* CH₄ on hydroxylated α-cristobalite SiO₂(101) with 4.9 Q3 silanols per nm², 0.61 intact molecules per nm²: r2SCAN+rVV10 deformation energy of the surface 0.02 eV, deformation energy of the adsorbate 0.00 eV, interaction energy of the deformed adsorbate and surface -0.19 eV, nonlocal dispersion term of the adsorption energy -0.09 eV, zero-point energy change on adsorption 0.03 eV, highest harmonic wavenumber of the adsorbate 3152 cm-1
* ClF₃ adsorbed on F-terminated Si(100)-(2×1) with one F per dimer atom, 0.85 intact molecules per nm²: r2SCAN+rVV10 (remark: at best metastable, as a reacted form is lower in r2SCAN+rVV10) deformation energy of the surface 0.03 eV, deformation energy of the adsorbate 0.07 eV, interaction energy of the deformed adsorbate and surface -0.66 eV, nonlocal dispersion term of the adsorption energy -0.21 eV, zero-point energy change on adsorption 0.02 eV, highest harmonic wavenumber of the adsorbate 757 cm-1
* SiH3(NEt2) adsorbed on bare Ge(100), with buckled dimers (p(2×2)), coverage 0.78 per nm², intact: r2SCAN+rVV10 deformation energy of the surface 0.26 eV, deformation energy of the adsorbate 0.35 eV, interaction energy of the deformed adsorbate and surface -2.02 eV, nonlocal dispersion term of the adsorption energy -0.49 eV
* atomic H adsorbed on GaAs(100)-(2×2), ending in As dimers with one H each, coverage 0.78 per nm²: r2SCAN+rVV10 (remark: at best metastable, as a reacted form is lower in r2SCAN+rVV10; a bond of the surface opens) deformation energy of the surface 1.79 eV, interaction energy of the deformed adsorbate and surface -3.38 eV, nonlocal dispersion term of the adsorption energy -0.02 eV, zero-point energy change on adsorption 0.21 eV, highest harmonic wavenumber of the adsorbate 2187 cm-1
* N2 adsorbed on 4H-SiC(0001), with one OH on each top Si atom, coverage 1.02 per nm², intact: r2SCAN+rVV10 (remark: an idealized termination) deformation energy of the surface 0.00 eV, deformation energy of the adsorbate 0.00 eV, interaction energy of the deformed adsorbate and surface -0.11 eV, nonlocal dispersion term of the adsorption energy -0.08 eV, zero-point energy change on adsorption 0.01 eV, highest harmonic wavenumber of the adsorbate 2428 cm-1
* AlMe3 adsorbed on amorphous HfO2 with 6.7 F per nm², 0.84 intact molecules per nm²: r2SCAN+rVV10 (remark: one small patch, and a learned potential made the glass; the surface is metastable, as it has a lower form) deformation energy of the surface 0.49 eV, deformation energy of the adsorbate 0.75 eV, interaction energy of the deformed adsorbate and surface -2.98 eV, nonlocal dispersion term of the adsorption energy -0.50 eV
* atomic Cl adsorbed on AlN(10-10), with one F on each top Al and one H on each top N, coverage 1.08 per nm²: r2SCAN+rVV10 deformation energy of the surface 0.01 eV, interaction energy of the deformed adsorbate and surface -0.36 eV, nonlocal dispersion term of the adsorption energy -0.12 eV, zero-point energy change on adsorption 0.01 eV
* NH on a (2×2)-O overlayer at fcc hollows on Ir(111), θ_O = 1/4 ML, 0.98 intact molecules per nm²: r2SCAN+rVV10 deformation energy of the surface 0.27 eV, deformation energy of the adsorbate 0.01 eV, interaction energy of the deformed adsorbate and surface -4.56 eV, nonlocal dispersion term of the adsorption energy -0.17 eV, zero-point energy change on adsorption 0.21 eV, highest harmonic wavenumber of the adsorbate 3476 cm-1
* GaEt3 adsorbed on TiN(111), with a full layer of O in the places of the next N, 1.08 intact molecules per nm²: r2SCAN+rVV10 (remark: an idealized termination) deformation energy of the surface 0.01 eV, deformation energy of the adsorbate 0.04 eV, interaction energy of the deformed adsorbate and surface -0.82 eV, nonlocal dispersion term of the adsorption energy -0.60 eV
* MeCHO adsorbed on bare Cu(111), coverage 1.14 per nm², intact: r2SCAN+rVV10 deformation energy of the surface 0.04 eV, deformation energy of the adsorbate 0.02 eV, interaction energy of the deformed adsorbate and surface -0.57 eV, nonlocal dispersion term of the adsorption energy -0.21 eV
* GeH₄ on the hydroxylated (0001) face of alpha-phase Al₂O₃ bearing 15.3 bridging OH nm⁻², 0.73 intact molecules per nm²: r2SCAN+rVV10 deformation energy of the surface 0.00 eV, deformation energy of the adsorbate 0.00 eV, interaction energy of the deformed adsorbate and surface -0.28 eV, nonlocal dispersion term of the adsorption energy -0.15 eV, zero-point energy change on adsorption 0.03 eV, highest harmonic wavenumber of the adsorbate 2176 cm-1
* atomic H adsorbed on fluorinated MgO(111), with 13.1 bridging F per nm², coverage of 1.09 nm⁻²: r2SCAN+rVV10 deformation energy of the surface 0.00 eV, interaction energy of the deformed adsorbate and surface -0.05 eV, nonlocal dispersion term of the adsorption energy -0.03 eV, zero-point energy change on adsorption 0.02 eV, highest harmonic wavenumber of the adsorbate 208 cm-1
* Si₂Cl₆ adsorbed on a freestanding MoS₂ monolayer with one S vacancy per 16 top-layer S sites, 0.72 intact molecules per nm²: r2SCAN+rVV10 deformation energy of the surface 0.00 eV, deformation energy of the adsorbate 0.03 eV, interaction energy of the deformed adsorbate and surface -0.57 eV, nonlocal dispersion term of the adsorption energy -0.45 eV
* H₂O₂/amorphous InGaZnO₄ adsorption system with a bare substrate, 0.86 intact molecules per nm²: r2SCAN+rVV10 (remark: one small patch, and a learned potential made the glass; at best metastable, as a reacted form is lower in r2SCAN+rVV10) deformation energy of the surface 0.44 eV, deformation energy of the adsorbate 0.08 eV, interaction energy of the deformed adsorbate and surface -1.97 eV, nonlocal dispersion term of the adsorption energy -0.21 eV, zero-point energy change on adsorption 0.07 eV, highest harmonic wavenumber of the adsorbate 3088 cm-1
* atomic Cl adsorbed on Pt(111), with a quarter layer of O in fcc hollows (2×2), coverage of 0.94 nm⁻²: r2SCAN+rVV10 (remark: the program warned about an electronic state) deformation energy of the surface 0.04 eV, interaction energy of the deformed adsorbate and surface -2.71 eV, nonlocal dispersion term of the adsorption energy -0.20 eV, zero-point energy change on adsorption 0.03 eV, highest harmonic wavenumber of the adsorbate 329 cm-1
* CF₄ on θ-TaN(0001) capped by one full layer of NH standing in for the next N layer, 1.12 intact molecules per nm²: r2SCAN+rVV10 (remark: an idealized termination) deformation energy of the surface 0.00 eV, deformation energy of the adsorbate 0.00 eV, interaction energy of the deformed adsorbate and surface -0.21 eV, nonlocal dispersion term of the adsorption energy -0.17 eV, zero-point energy change on adsorption 0.01 eV, highest harmonic wavenumber of the adsorbate 1241 cm-1